According to DFT-HSE06, ZnPt3O6 (space group Cmmm, #65) has a lattice thermal conductivity along a at 300 K by the Boltzmann equation in HSE06 of 22.33 W/(m K), a lattice thermal conductivity along b at 300 K by the Boltzmann equation in HSE06 of 16.93 W/(m K), a lattice thermal conductivity along c at 300 K by the Boltzmann equation in HSE06 of 30.64 W/(m K), a free path beyond which half of the heat is carried at 300 K by the Boltzmann equation in HSE06 of 116.7 nm, a mean lattice thermal conductivity with one isotope of each element at 300 K by the Boltzmann equation in HSE06 of 23.66 W/(m K) and a share of the heat-carrying phonons' scattering that is by four-phonon collisions at 300 K by the Boltzmann equation in HSE06 of 11.6 %. At the Boltzmann equation in r2SCAN level, Ca2ScSbO6 (space group P21/c, #14) shows a share of the lattice thermal conductivity that is tunnelling between modes at 300 K by the Boltzmann equation in r2SCAN of 7.72 %, a ratio of the best direction's lattice thermal conductivity to the worst's at 300 K by the Boltzmann equation in r2SCAN of 1.10, a lattice thermal conductivity in its worst direction at 300 K by the Boltzmann equation in r2SCAN of 6.70 W/(m K), a mean width of the phonons, as a share of their frequency, at 300 K by the Boltzmann equation in r2SCAN of 1.80 % and a mean lattice thermal conductivity in r2SCAN at 300 K of 6.96 W/(m K). In experiments on Y2Si2O7 (P21/c), the density is 4.04 g/cm³ (γ, theoretical density). At the DFT-r2SCAN level, gamma-Y2Si2O7 (space group P21/c, #14) shows a density of 4.05 g/cm³, an energy above competing phases of -22 meV/atom and a cohesive energy of 6.89 eV/atom. At the Kwant, on bands from HSE06 with spin-orbit coupling level, ZnBe2Te3 (space group Cc, #9) (remark: or less, for an indirect gap, without phonons) shows a peak forward tunnelling current of -6 log₁₀ of A/cm². According to r2SCAN+rVV10, Tm2S3 (013) (space group Pnma, #62) has a surface energy of 0.89 J/m2. At the DFT-HSE06 level, Mg2CdTeSe2 (space group Cmc21, #36) shows a calculated band gap of 2.82 eV. At the DFT-r2SCAN level, NaIn(CO3)2 (space group R-3, #148) shows a bulk modulus of 66 GPa. When HfO2 (P21/c) is measured, the thermal conductivity is 1.14 W/(m K) (monoclinic). According to Boltzmann equation in the hybrid HSE06, monoclinic HfO2 has a share of the lattice thermal conductivity that is tunnelling between modes at 300 K by the Boltzmann equation in HSE06 of 2.89 %, a ratio of the best direction's lattice thermal conductivity to the worst's at 300 K by the Boltzmann equation in HSE06 of 1.22, a lattice thermal conductivity in its worst direction at 300 K by the Boltzmann equation in HSE06 of 10.44 W/(m K), a mean width of the phonons, as a share of their frequency, at 300 K by the Boltzmann equation in HSE06 of 1.43 %, a mean lattice thermal conductivity at 300 K by the Boltzmann equation in HSE06 of 11.96 W/(m K) and a mean lattice thermal conductivity in HSE06 at 300 K in grains of 20 nm of 5.11 W/(m K). At the r2SCAN+rVV10 level, Li3Cd2In3 (001) (space group Immm, #71) shows a surface energy of 0.73 J/m2. According to r2SCAN+DMFT at 600 K with a fixed double counting, L12 Fe3Ge (double counting: fixed, kelvin: 600, wavelength: 300) has a reflectance at 300 nm by DMFT of 47 %, an absorption coefficient at 300 nm by DMFT of 105.3 per μm, a weight of the conductivity under 0.5 eV by DMFT, as a share of the bands' of 58 %, a solar absorptance of a metal's flat surface by DMFT of 39 % and a daylight transmittance of a metal's 10 nm film by DMFT of 22 %. According to r2SCAN, by a search for non-collinear orders, FeIr7 (space group Fm-3m) has a net moment with spins free to turn of 0.00 μB per formula unit. At the DFT-r2SCAN level, Sc4Te5Se (space group C2/m, #12) shows a formation energy of -1.44 eV/atom. At the DFT-r2SCAN level, Sr5Rh6O18 (space group Im-3) shows a chroma C* of 4, a lightness L* of 57, a redness a* of -3, a yellowness b* of -2, a share of sunlight that a flat surface absorbs of 75 % and a transmittance of daylight through a film 10 nm thick of 63 %. According to Boltzmann equation in r2SCAN, with Na's mass set to 133, NaLa6OsI12 (space group R-3, #148) (temperature: 300, mass of: Na, mass: 133.0) has a mean width of the phonons, as a share of their frequency, at 300 K by the Boltzmann equation in r2SCAN, with one element's mass changed of 3.90 %, a share of the lattice thermal conductivity that is tunnelling between modes at 300 K by the Boltzmann equation in r2SCAN, with one element's mass changed of 15.00 %, a share of the heat-carrying phonons' scattering that is by four-phonon collisions at 300 K by the Boltzmann equation in r2SCAN, with one element's mass changed of 14.0 % and a free path beyond which half of the heat is carried at 300 K by the Boltzmann equation in r2SCAN, with one element's mass changed of 36.9 nm. At the DFT-r2SCAN level, ScCu3Ga2 (0001) (space group P63/mmc, #194) shows a surface energy of 1.27 J/m2. At the DFT-r2SCAN level, HfTi5C4 (space group Cm) shows a magnetic moment of 0.00 μB/atom. According to r2SCAN+rVV10, Pr2BiN (space group P4/nmm, #129) has a shear modulus of 25 GPa and a Young's modulus of 67 GPa. According to DFT-r2SCAN, TaRuB (space group Pmma) has a formation energy of -0.67 eV/atom. Experimentally, Pt2Si (I4/mmm) has a work function of 5.6 eV. According to DFT-r2SCAN, α-Pt2Si (112) has a work function of 5.25 eV. According to r2SCAN+U, Ba2CuScO4 (space group P4/mmm, #123) (temperature: 300, carriers: holes, doping: 19) has a mobility of holes at 300 K by AMSET along the second-best axis of 6 cm²/(V s), a share of polar phonons in the pure crystal's scattering of holes at 300 K of 99 %, a rate at which polar phonons scatter holes in the pure crystal at 300 K of 137.1 per ps, a mobility with 10¹⁹ holes per cm³ at 300 K by AMSET of 6 cm²/(V s), a conductivity with 10¹⁹ holes per cm³ at 300 K by AMSET of 9 S/cm and a peak power factor with holes at 300 K by AMSET along the best axis of 7.5 μW/(cm K²). At the BSE on r2SCAN level, RbNbB2O6 (space group Pmn21, #31) shows a linear dichroism of the O K edge of 1.42 Mb and a depth of the O K edge's first peak under the conduction band by the Bethe-Salpeter equation of 1.8 eV. At the DFT-r2SCAN level, Nb2Pt (space group P42/mnm, #136) shows a shear modulus of 107 GPa and a Young's modulus of 277 GPa. At the r2SCAN+U level, monoclinic Gd2Mo3O12 shows a shear modulus of 33 GPa and a Young's modulus of 86 GPa. At the DFT-r2SCAN level, D019 La3Al shows a formation energy of -0.26 eV/atom.